First-principles data

V5W4Ru (space group P4/mmm) / DFT-PBEsol (remark: without LO-TO splitting) / ω_max(Γ) 328 cm-1
HfTaGe (space group I4/mmm) / DFT-PBEsol (remark: without LO-TO splitting) / ω_max(Γ) 239 cm-1